We ran HSE06 on r²SCAN+rVV10 geometries on w-AlN:Er with Er at 50% of cation sites (stress-free, one quasi-random Al24Er24N48 cell, uniform polarization reversal through the layered hexagonal structure) (remark: not checked against measurements) and found that its polarisation switching barrier is 140.7 meV per formula unit. When the reaction C4H7O2* + H* → C3H8 + CO2* at a full inhibitor layer of butanoic acid (bound by nPrCOOH + OH* → C4H7O2* + H2O; 3.4 per nm²) on amorphous SiO$_2$ with 4.1 OH per 100 Å² of surface (1.45 nm² cell) is calculated with r²SCAN+rVV10 (remark: one patch of a glass that a learned potential made; the slab has a lower form), the d$_{TS}$(H–C) of the bond formed in the reaction is 1.23 Å, the C-C separation in the transition state, bond broken in the reaction is 2.04 Å, the d$_{TS}$(O–H) of the bond cleaved in the reaction is 1.52 Å and the TS imaginary frequency (lower bound) is 646 cm^-1. When a H interstitial neighboring Ti substituting for Si in beta-silicon nitride (No. 176) (charge -2, spin 1/2, about Cs symmetry, nucleus: Si with 4 N at 1.69 to 1.76 Å, 3.28 Å from the atom with the most spin, mean of 2 alike) is calculated with HSE06 hybrid DFT (remark: the isotropic part lacks core polarization), the Si-29 contact hyperfine constant is -28.2 MHz and the ²⁹Si anisotropic hyperfine parameter b (with A∥ = a + 2b) is -1.21 MHz. We ran r2SCAN meta-GGA on a Ga atom (neighbours O at 1.83, 1.84 and 1.89 Å; H at 1.65 Å; nearest metal Ga at 3.06 Å; 1.65 Å from the defect) at an O vacancy holding two H (charge 0; as two H on metals; the missing O was bonded to 1 In, 1 Ga and 2 Zn; nearest metals Ga at 1.9 Å, Zn at 2.1 Å, Zn at 3.1 Å, In at 3.3 Å and In at 3.4 Å) in melt-quenched amorphous InGaZnO$_4$ (quench rate 270 K/ps) (remark: not checked against measurements; a learned potential made the glass; includes a lasting rearrangement of the glass; with the core hole its sign may differ) and found that its Ga 1s binding energy shift in the initial-state approximation, relative to the Ga mean in the pristine film is 0.25 eV and its Ga 1s binding energy shift without final-state effects, relative to the same atom in the absence of the defect is -0.08 eV. When the reaction H2O* + O* → 2 OH* on Co/Si-terminated CoSi(100) is calculated with harmonic transition-state theory on RPBE//rev-vdW-DF2 (remark: a lower minimum lies just before the saddle), the log10 of the forward rate constant in site⁻¹ s⁻¹ at 200 °C and unit coverages is 13.0, the log10 of the forward rate constant in site⁻¹ s⁻¹ at 300 °C and unit coverages is 13.1 and the log10 of the forward rate constant in site⁻¹ s⁻¹ at 400 °C and unit coverages is 12.9. We ran PBEsol + Landauer transport on the Σ3 (112)[1-10] symmetric tilt grain boundary in CsCl-type RuAl (remark: the same calculation in r2SCAN missed its lab check on pure metals' clean boundaries) and found that its RA product is 0.622 fΩ m², its electron reflection coefficient R (mean) is 46.0 % and its area-normalized Landauer conductance is 0.7388 ×10¹⁵ S/m². When an In atom (bonded to 6 O at 2.19 to 2.27 Å) in In-Ga-Zn oxide (amorphous, 2:1:1 metal atomic ratio) (defect-free, quenched sample 3) is calculated with r²SCAN with semicore states (remark: such values missed their lab check, which had only other elements; a learned potential made the glass), the ¹¹⁵In C_Q is -130 MHz. When Ba-doped m-HfO$_2$ (P21/c), 3.12 cat% Ba, with 1.56% compensating O vacancies (clamped to the polar phase's (001) plane at +2% biaxial strain, in its own lowest orientation, one quasi-random Hf31BaO63 cell) is calculated with r²SCAN+rVV10 (remark: not checked against measurements), the energy above the polar Pca2_1 film is -53.7 meV per formula unit. When BH$_2$Cl* on Ni(111) is calculated with rev-vdW-DF2 (remark: this method missed its lab check on binding energies), the harmonic ΔG$_{ads}$ at 200 °C, 10 Pa is -0.65 eV, the harmonic ΔG$_{ads}$ at 300 °C, 10 Pa is -0.39 eV and the harmonic ΔG$_{ads}$ at 400 °C, 10 Pa is -0.13 eV. When Ge substituting for As in aluminum arsenide (charge -1, no free-carrier scattering) is calculated with r²SCAN + T-matrix and Boltzmann transport (remark: this method missed its lab check on dopants that give free carriers; the defect's scattering is probably a little low; the change in the bonds probably reaches beyond the atoms calculated), the defect density required to reduce the lattice thermal conductivity by 10% at room temperature is 4.7e+19 per cm³ and the defect density required to reduce the lattice thermal conductivity by 50% at room temperature is 8.7e+20 per cm³. When YAuIn (P-62m) (r2SCAN structure) is calculated with r²SCAN with spin–orbit coupling + Boltzmann transport with a constant mean free path (remark: not checked against measurements), the three-axis-averaged transverse orbital Δρ/ρ(0) at Bℓ = 100 T nm (ℓ the mean free path) is 1.1 %, the three-axis-averaged transverse orbital Δρ/ρ(0) at Bℓ = 1000 T nm (ℓ the mean free path) is 34 %, the orbital Δρ/ρ (B ∥ I, three-axis average, Bℓ = 100 T nm) is 0.42 % and the orbital Δρ/ρ (B ∥ I, three-axis average, Bℓ = 1000 T nm) is 12 %. We ran RPBE on one Ru atom coadsorbed with 0.25 monolayer of O on Co(0001) (remark: not checked against measurements; functionals disagree on its spin; the added element's arrangement is assumed) and found that its lowest-barrier direction's hop activation energy is 0.236 eV. We ran r2SCAN meta-GGA on Zr at the Mo(110)/α-quartz SiO$_2$(0001) coincidence interface with O-terminated SiO$_2$ (one solute atom per 1.19 nm², matched at 17:6 surface cells, rotated by 4.7°, SiO2 strained by -0.9% and -4.3%) (remark: not checked against measurements; an idealized interface, with no sites tried inside the SiO2; the partner has distorted; the conductor would break within itself first; the fracture surfaces are metastable; the bare oxygen-rich face may have a lower form) and found that its free-surface segregation energy of a substitutional solute in molybdenum, segregated to the Mo fracture surface (negative if bound) is -1.21 eV. When cyclo[CH(O)CHCHCHCH]* + O* → cyclo[CCHCH(O)CHCH]* + OH* on Ru(10$\bar{1}$1) is calculated with RPBE//rev-vdW-DF2 (remark: not checked against measurements), the reaction energy at infinite separation of the adsorbed species is 0.55 eV. We ran PBE0-D3(BJ)/SMD//B3LYP-D4 with no outer waters and a literature proton hydration energy on the aqueous equilibrium [In(C10H12N2O8)(H2O)2]⁻ ⇌ [In(C10H12N2O8)(OH)]²⁻ + H2O + H⁺ (ligand, in any protonation state: ethylenediaminetetraacetate) (remark: the same calculation in ωB97M-V/SMD missed its lab check; the method's mean absolute error on like measurements is 4.1 log units) and found that its ionisation constant pKa at 25 °C is 7.8. When the bimolecular gas-phase exchange RuOF$_4$ + AlH$_3$ → RuH(O)F$_3$ + AlH$_2$F is calculated with CCSD(T)//ωB97X-D3(BJ) (remark: not checked against measurements; a species has a lower, rearranged form), the heat of reaction ΔH at 298 K is -234.1 kJ mol⁻¹.